Simulation summary

| formula | symmetry | case | theory | remark | CBM depth below vacuum [eV] |
|---|---|---|---|---|---|
| C<sub>7</sub>H<sub>9</sub>Cl<sub>4</sub>Hg<sub>2</sub>NO | P-1 | (100) slab, H-terminated, with Cl, O, H, Cl, C, H and HgC<sub>3</sub>H<sub>3</sub> beneath, from the bulk band edges | r2SCAN+rVV10 | - | 4.22 |
| double perovskite cesium sodium yttrium chloride | - | (110) slab, terminated by half a plane of Cl, with Cs<sub>2</sub>NaYCl<sub>2</sub> beneath, from the bulk band edges | HSE06 | - | 1.79 |
| half-Heusler YNiBi | - | (100) slab, Ni-terminated, with YBi beneath, from the bulk band edges | r2SCAN | - | 3.41 |
| Ca<sub>2</sub>CrVO<sub>7</sub> | Cm | (31-1) slab, terminated by half a plane of O, with O, O, half a plane of O and CaCr beneath, from the bulk band edges | r2SCAN+U | - | 4.78 |
| Ba<sub>2</sub>Zn<sub>2</sub>B<sub>6</sub>O<sub>13</sub> | P-1 | (001) slab, Zn-terminated, with 2 O beneath, from the bulk band edges | r2SCAN | - | 1.58 |
| Pd2OCl2 | I41/amd | (101) surface, ending in half a plane of Pd over Cl, from the bulk band edges | HSE06 | - | 4.46 |
| Co2Sn3Te3 | R-3 | (01-12) surface, ending in half a plane of Sn over 2 Te, from the bulk band edges | r2SCAN | - | 4.13 |
| Tl4Si5O12 | C2/c | (11-1) surface, ending in O over O and 2 O, from the bulk band edges | r2SCAN | - | 2.18 |
| Ba<sub>2</sub>InSn | P2<sub>1</sub>/m | (001) slab, Ba-terminated, with In beneath, from the bulk band edges | r2SCAN | - | 1.66 |
| AgCrF<sub>7</sub> | Pnma | (001) slab, terminated by 2 F (out of CrF<sub>2</sub>), with F, Cr (out of CrF<sub>2</sub>), F, 2 F, F, Ag, Ag, F, 2 F, F, CrF<sub>2</sub>, F, F and CrF<sub>2</sub> beneath, from the bulk band edges | r2SCAN | - | 8.18 |
| CuNbO<sub>3</sub> | P2<sub>1</sub>/c | (100) slab, O-terminated, with CuNbO beneath, from the bulk band edges | r2SCAN | - | 4.50 |
| LaInTeO<sub>6</sub> | P-31c | (0001) slab, terminated by half a plane of La, with 3 O beneath, from the bulk band edges | HSE06 | - | 1.30 |
| BaY<sub>2</sub>PtO<sub>5</sub> | P4/mbm | (001) slab, terminated by half a plane of O, with BaPt beneath, from the bulk band edges | r2SCAN | - | 1.45 |
| C12H12Dy2N2O16 | P-1 | (10-1) surface, ending in H (out of HO) over H (out of DyH), half a plane of O, H, O, half a plane of O, Dy (out of DyH), 2 C, O (out of HO) and H, from the bulk band edges | r2SCAN+rVV10 | 4f levels left out | 3.49 |
| Cu<sub>2</sub>ZrF<sub>8</sub> | I222 | (013) slab, F-terminated, with F and F beneath, from the bulk band edges | HSE06 | - | 5.32 |
| Tl<sub>2</sub>MnF<sub>5</sub>·H<sub>2</sub>O | Cmcm | (110) slab, terminated by half a plane of Tl, with O beneath, from the bulk band edges | r2SCAN+U+rVV10 | - | 4.19 |